DFT results

| Formula | Symmetry | Case | Theory | Remark | Result |
|---|---|---|---|---|---|
| fluorinated monoclinic HfO2(-111), with 18.3 F per nm² | - | C atom (bonded to 3 H and C; C-C 1.52 Å) of intact adsorbed Hf(NEtMe)4, coverage 0.76 per nm² | HSE06 ΔSCF on r2SCAN+rVV10 geometries | its lab check passed, but had no case like this; the surface is metastable, as it has a lower form; a bond of the surface opens | core-level C 1s binding energy (from the vacuum level of the adsorbate-free surface, calibrated to one measured line) 291.84 eV |
| wurtzite aluminium nitride | No. 186 | complex of a scandium substitutional on aluminum and a vacancy on the aluminum sublattice, spin-1/2 center with charge -2 and roughly C1 symmetry | PBEsol on HSE06 geometries | - | net spin on all the Al atoms 0.03 electrons; net spin on all the N atoms 0.97 electrons; net spin on all the Sc atoms 0.00 electrons |
| Si-N bond breaking by H2O, with assistance from NH3, in the water-solvated Si(CH3)(NH2)2-NHSiH3 cluster model of SiCN | - | 3 additional explicit water molecules, 1 M etchant, associative mechanism | PBE0-D3(BJ)/SMD//B3LYP-D4 | this method missed its lab check | Gibbs energy of the reactant complex relative to the separated reactants (25 °C) 10.1 kJ/mol; Gibbs energy of the first intermediate relative to the separated reactants (adduct, 25 °C) 71.1 kJ/mol; Gibbs energy of the second intermediate relative to the separated reactants (adduct, 25 °C) 6.9 kJ/mol; Gibbs energy of the third intermediate relative to the separated reactants (adduct, 25 °C) 43.3 kJ/mol; Gibbs energy of the fourth intermediate relative to the separated reactants (adduct, 25 °C) 25.6 kJ/mol; Gibbs energy of the product complex relative to the separated reactants (25 °C) -23.3 kJ/mol |
| Ir(acac)3(ads) → Ir(CH3C(O)CC(CH3)O)(acac)2(ads) + H(ads) on NH-precovered Ir(211) (5.5 NH/nm²) | - | 1.82 nm² cell, acac: acetylacetonate | harmonic transition-state theory on optB88-vdW//rev-vdW-DF2 | the same calculation in rev-vdW-DF2 missed its lab check on clean surfaces' barriers; the layer rearranges into a higher form than its reference, and a lower one may exist; the search may have missed a lower arrangement of the layer; may be too fast, as any rise to the separated fragments isn't counted | log10 of the forward rate constant in s⁻¹ (200 °C) 4.7; log10 of the forward rate constant in s⁻¹ (300 °C) 6.1; log10 of the forward rate constant in s⁻¹ (400 °C) 7.2 |
| cubic diamond (carbon) | - | complex of substitutional boron and substitutional magnesium, charge -1, atom: C with 1 B at 1.52 Å, 3 C at 1.54 to 1.57 Å and 1 Mg at 2.40 Å, 1.5 Å from the defect | PBEsol ΔSCF on r2SCAN geometries | such values missed their lab check; one k-point can split like atoms by about 0.3 eV | core-level C 1s binding-energy shift (relative to the perfect crystal) -0.98 eV |
| interstitial H near the interface of HfO2 on Ga-terminated GaAs(001) | - | 5.4 Å into the GaAs from interface 2, the lower cation-terminated (001) face of GaAs against HfO2, bonded to 1 As + 1 Ga at charge +1, bonded to 1 Ga at charge -1 | HISS | one site in one model; shallow levels aren't counted; its depth differs with its charge | stable charge with the Fermi level at the VBM of GaAs 1 e; stable charge with the Fermi level at the CBM of GaAs -1 e |
| (101) face of α-cristobalite (SiO2) bearing 4.9 single silanols (≡Si–OH) per square nanometre | - | reaction O-Zr(C5H5)(NMe2)2* + NH3 → O-Zr(NH2)(NMe2)2* + CpH (co-reactant's ligand exchange; following O-H* + ZrCp(NMe2)3 → O-Zr(C5H5)(NMe2)2* + HNMe2; the grafted Zr is bonded to one O of the surface), in-plane supercell area of 1.63 nm² | rev-vdW-DF2//r2SCAN+rVV10 | not checked against measurements | adsorption energy before reaction (negative if bound) -0.64 eV; reaction energy (from the separated reactants to the separated products) 1.03 eV; reaction energy (from the separated reactants to the separated products, at the best site found) 1.00 eV; reaction energy (from the separated reactants to the adsorbed products, before desorption) 0.52 eV; desorption energy of the gaseous product 0.50 eV |
| molybdenum monophosphide | No. 187 | brittle cleavage parallel to the (11-20) crystallographic plane, in the WC structure | DFT-r2SCAN | this method missed its lab check; r2SCAN probably overstates the clean faces' magnetism; may depend on the slab's thickness; leaves out plastic flow and lattice trapping | Griffith mode-I fracture toughness (lowest over the crack front's directions) 1.25 MPa m^0.5; Griffith mode-I fracture toughness (highest over the crack front's directions) 1.34 MPa m^0.5 |